Calculated properties

Compound  Space group  Functional  Result
TiTaW3  Cm  r2SCAN  interband part of Im ε(ω) at a photon energy of 0.5 eV 140; interband part of Im ε(ω) at a photon energy of 0.75 eV 71; interband part of Im ε(ω) at a photon energy of 1 eV 40; interband part of Im ε(ω) at a photon energy of 1.25 eV 26; interband part of Im ε(ω) at a photon energy of 1.5 eV 24; interband part of Im ε(ω) at a photon energy of 2 eV 23
VGe  P2_13  r2SCAN  interband part of Im ε(ω) at a photon energy of 3 eV 15; interband part of Im ε(ω) at a photon energy of 5 eV 15
Nb4GaC2N  P-6m2  r2SCAN  interband part of Im ε(ω) at a photon energy of 0.5 eV 61; interband part of Im ε(ω) at a photon energy of 0.75 eV 43; interband part of Im ε(ω) at a photon energy of 1 eV 21; interband part of Im ε(ω) at a photon energy of 1.25 eV 19; interband part of Im ε(ω) at a photon energy of 1.5 eV 15; interband part of Im ε(ω) at a photon energy of 2 eV 20
Y2Pt9Al  Cmmm  r2SCAN  interband part of Im ε(ω) at a photon energy of 3 eV 13; interband part of Im ε(ω) at a photon energy of 5 eV 7.3
La2Pd21Si6  Fm-3m  r2SCAN  interband part of Im ε(ω) at a photon energy of 3 eV 12; interband part of Im ε(ω) at a photon energy of 5 eV 6.0
Mg12IrIn6  R-3  r2SCAN  interband part of Im ε(ω) at a photon energy of 0.5 eV 171; interband part of Im ε(ω) at a photon energy of 0.75 eV 111; interband part of Im ε(ω) at a photon energy of 1 eV 79; interband part of Im ε(ω) at a photon energy of 1.25 eV 55; interband part of Im ε(ω) at a photon energy of 1.5 eV 37; interband part of Im ε(ω) at a photon energy of 2 eV 22
SrCa2Au2  P4/mbm  r2SCAN  interband part of Im ε(ω) at a photon energy of 0.5 eV 57; interband part of Im ε(ω) at a photon energy of 0.75 eV 39; interband part of Im ε(ω) at a photon energy of 1 eV 35; interband part of Im ε(ω) at a photon energy of 1.25 eV 28; interband part of Im ε(ω) at a photon energy of 1.5 eV 20; interband part of Im ε(ω) at a photon energy of 2 eV 7.9
Ra2CaReO6  Fm-3m  r2SCAN  interband part of Im ε(ω) at a photon energy of 0.5 eV 2.1; interband part of Im ε(ω) at a photon energy of 0.75 eV 0.26; interband part of Im ε(ω) at a photon energy of 1 eV 0.02; interband part of Im ε(ω) at a photon energy of 1.25 eV 0.00; interband part of Im ε(ω) at a photon energy of 1.5 eV 0.00; interband part of Im ε(ω) at a photon energy of 2 eV 0.00